Within PET-OMat-S (machine-learned potential), NiRuGeSi (P21/m, no. 11) ((010)-plane biaxial strain: +4.5%) is found to have an energy relative to the unstrained cell of 45.83 meV/atom and a mean in-plane stress, positive in tension of 11.76 GPa.
Al2O3 (R3m, no. 160) (+2.4% [0001] uniaxial strain) was studied in PET-MAD-S 1.6+D3(BJ) (machine-learned potential), where its energy relative to the unstrained cell equals 6.127 meV/atom and its uniaxial stress, positive in tension equals 9.079 GPa.
SnSi4C5 (P3m1, no. 156) (+1% [1-100] uniaxial strain) was studied in SevenNet-l3i5 (machine-learned potential), where its energy relative to the unstrained cell equals 1.058 meV/atom and its uniaxial stress, positive in tension equals 2.936 GPa.
Within PET-MAD-S 1.6 (machine-learned potential), Fe2BaPAs (I4mm, no. 107) (+3% biaxial (110) strain at constant perpendicular cell length) is found to have an energy relative to the unstrained cell of 19.90 meV/atom and a mean in-plane stress, positive in tension of 5.409 GPa.